[PBE] Hf4WN5 (I4/mmm) (remark: doubtful): near-Fermi-level density of states (DOS, window half-width ≈ 0.2 eV) = 0.352 states/eV per atom
[PBE] HfSnS2Te2, ultrathin sheet: near-Fermi-level density of states (DOS, window half-width ≈ 0.2 eV) = 0.249 states/eV per atom